Within DFT (LDA), ordered LiTa₀.₅Nb₀.₅O₃ (space group R3) (remark: doubtful: it includes the strain energy of another functional's geometry) is found to have an E_mix (ref. LiNbO₃ and LiTaO₃, both R3c) of 1.459 meV/atom.